First-principles data

[PBE] Li2CdSiGe2 in R3m, neutral Ge-on-Si antisite, 24-atom cell: mean radial displacement of the defect's first coordination shell (positive outward) = 0.087 Å, maximum displacement of a host atom from its unrelaxed position = 0.137 Å
[PBEsol] MgZn5Te6 in P1, neutral Te vacancy (site 4 of 6), 24-atom cell: mean radial displacement of the defect's first coordination shell (positive outward) = -0.079 Å, maximum displacement of a host atom from its unrelaxed position = 0.919 Å
[PBEsol] InGaBAs3 in No. 156, neutral point defect V_{As} (next to 3 B and 1 In), 24-site supercell: mean radial displacement of the defect's first coordination shell (positive outward) = 0.575 Å, maximum displacement of a host atom from its unrelaxed position = 1.135 Å
[PBEsol] PtSeTe in No. 156, neutral point defect Te_{Pt}, 27-site supercell: mean radial displacement of the defect's first coordination shell (positive outward) = 0.233 Å, maximum displacement of a host atom from its unrelaxed position = 0.488 Å
[PBEsol] Cs6Cl5Br in No. 65, neutral point defect V_{Cl} (site 2 of 3), 24-site supercell: mean radial displacement of the defect's first coordination shell (positive outward) = 0.026 Å, maximum displacement of a host atom from its unrelaxed position = 0.031 Å
[PBE] ordered TiSi0.875Ge0.125 in No. 10, neutral point defect Ge_{Si} (site 2 of 5), 32-site supercell: mean radial displacement of the defect's first coordination shell (positive outward) = 0.035 Å, maximum displacement of a host atom from its unrelaxed position = 0.085 Å
[PBE] 4H-Ge in P63/mmc, neutral Ge vacancy (site 1 of 2), 32-atom cell: mean radial displacement of the defect's first coordination shell (positive outward) = -0.237 Å, maximum displacement of a host atom from its unrelaxed position = 0.392 Å
[rVV10] SnGe3SSe3 in Pm, neutral Sn-on-Se antisite (next to 3 Ge), 32-atom cell: mean radial displacement of the defect's first coordination shell (positive outward) = 0.172 Å, maximum displacement of a host atom from its unrelaxed position = 0.281 Å
[r2SCAN] In5P2AsSb2 in P1, neutral Sb vacancy (site 1 of 2), 30-atom cell: mean radial displacement of the defect's first coordination shell (positive outward) = -0.445 Å, maximum displacement of a host atom from its unrelaxed position = 0.669 Å
[r2SCAN] Mo2GaC MAX phase in No. 194, neutral point defect V_{C}, 32-site supercell: mean radial displacement of the defect's first coordination shell (positive outward) = -0.124 Å, maximum displacement of a host atom from its unrelaxed position = 0.125 Å
[PBEsol] IrAgSi2 in No. 31, neutral point defect V_{Ir}, 32-site supercell: mean radial displacement of the defect's first coordination shell (positive outward) = -0.046 Å, maximum displacement of a host atom from its unrelaxed position = 0.320 Å
[PBEsol] W2NiAl5 in No. 123, neutral point defect V_{W} (next to 12 Al), 32-site supercell: mean radial displacement of the defect's first coordination shell (positive outward) = 0.047 Å, maximum displacement of a host atom from its unrelaxed position = 0.473 Å
[PBE] FeB-type titanium monosilicide in No. 62, neutral point defect V_{Si}, 32-site supercell: mean radial displacement of the defect's first coordination shell (positive outward) = -0.021 Å, maximum displacement of a host atom from its unrelaxed position = 0.130 Å
[PBE] ordered Al0.5In1.5O3 in No. 146, neutral point defect V_{In} (site 3 of 3), 40-site supercell: mean radial displacement of the defect's first coordination shell (positive outward) = 0.151 Å, maximum displacement of a host atom from its unrelaxed position = 0.338 Å
[PBEsol] ordered Hf0.5Zr0.5O2 in No. 65, neutral point defect V_{Hf}, 24-site supercell: mean radial displacement of the defect's first coordination shell (positive outward) = 0.342 Å, maximum displacement of a host atom from its unrelaxed position = 0.980 Å
[r2SCAN] TiTaAl2 in No. 12, neutral point defect V_{Ti} (next to 8 Al, 2 Ta and 2 Ti), 36-site supercell: mean radial displacement of the defect's first coordination shell (positive outward) = -0.015 Å, maximum displacement of a host atom from its unrelaxed position = 0.040 Å
[PBEsol] TaNbO5 in Pm, neutral O vacancy (next to 1 Nb and 1 Ta), under +2.4% of biaxial strain in the (001) plane (on the ordered crystal's own axes), 28-atom cell: mean radial displacement of the defect's first coordination shell (positive outward) = 0.363 Å, maximum displacement of a host atom from its unrelaxed position = 0.439 Å
[PBEsol] Nb3CP2 in No. 155, neutral point defect V_{P}, 24-site supercell: mean radial displacement of the defect's first coordination shell (positive outward) = -0.015 Å, maximum displacement of a host atom from its unrelaxed position = 0.048 Å
[PBE] Co2NiAl3 in No. 164, neutral point defect V_{Ni}, 36-site supercell: mean radial displacement of the defect's first coordination shell (positive outward) = -0.099 Å, maximum displacement of a host atom from its unrelaxed position = 0.099 Å
[PBE] RuAl2 in No. 139, neutral point defect Al_{Ru}, 27-site supercell: mean radial displacement of the defect's first coordination shell (positive outward) = 0.025 Å, maximum displacement of a host atom from its unrelaxed position = 0.052 Å
[PBEsol] Heusler LiPd2Ga, neutral point defect Pd_{Li}, 32-site supercell: mean radial displacement of the defect's first coordination shell (positive outward) = 0.071 Å, maximum displacement of a host atom from its unrelaxed position = 0.071 Å
[PBE] TaNb4CN4 in No. 156, neutral point defect V_{N} (site 4 of 4), 40-site supercell: mean radial displacement of the defect's first coordination shell (positive outward) = 0.024 Å, maximum displacement of a host atom from its unrelaxed position = 0.027 Å
[PBEsol] ordered Ga0.5Al0.5P in No. 156, neutral point defect V_{Al}, 36-site supercell: mean radial displacement of the defect's first coordination shell (positive outward) = -0.147 Å, maximum displacement of a host atom from its unrelaxed position = 0.150 Å
[PBEsol] lanthanum oxysulfide (La2O2S) in No. 12, neutral point defect V_{O}, (10-10)-oriented, in-plane biaxial strain of +1.2%, supercell size 30 atoms: mean radial displacement of the defect's first coordination shell (positive outward) = 0.112 Å, maximum displacement of a host atom from its unrelaxed position = 0.130 Å
[PBEsol] ordered Ge0.5Si2.5N4 in No. 6, neutral point defect V_{N} (site 1 of 8), 28-site supercell: mean radial displacement of the defect's first coordination shell (positive outward) = -0.087 Å, maximum displacement of a host atom from its unrelaxed position = 0.201 Å
[PBE] beta-cristobalite silicon dioxide in No. 122, neutral point defect V_{Si}, (001)-oriented, in-plane biaxial strain of +1%, supercell size 24 atoms: mean radial displacement of the defect's first coordination shell (positive outward) = 0.116 Å, maximum displacement of a host atom from its unrelaxed position = 0.207 Å
[PBE] Sr2TiTaO6 in No. 123, neutral point defect V_{Sr}, 30-site supercell: mean radial displacement of the defect's first coordination shell (positive outward) = 0.063 Å, maximum displacement of a host atom from its unrelaxed position = 0.119 Å
[r2SCAN] Ti2AlN3 in No. 2, neutral point defect V_{Al}, 36-site supercell: mean radial displacement of the defect's first coordination shell (positive outward) = 0.149 Å, maximum displacement of a host atom from its unrelaxed position = 0.173 Å
[PBE] ordered W0.5Mo0.5Al5 in No. 149, neutral point defect V_{Al} (site 3 of 5), 36-site supercell: mean radial displacement of the defect's first coordination shell (positive outward) = -0.024 Å, maximum displacement of a host atom from its unrelaxed position = 0.140 Å
[PBE] rock-salt scandium monosulfide, neutral point defect V_{S}, 32-site supercell: mean radial displacement of the defect's first coordination shell (positive outward) = 0.058 Å, maximum displacement of a host atom from its unrelaxed position = 0.058 Å
[LDA] YIn3N4 in Pm-3m, neutral In-on-Y antisite, 32-atom cell: mean radial displacement of the defect's first coordination shell (positive outward) = -0.040 Å, maximum displacement of a host atom from its unrelaxed position = 0.040 Å
[r2SCAN+D3(BJ)] Hf3S5Se in P3m1, neutral Se vacancy, 36-atom cell: mean radial displacement of the defect's first coordination shell (positive outward) = 0.049 Å, maximum displacement of a host atom from its unrelaxed position = 0.049 Å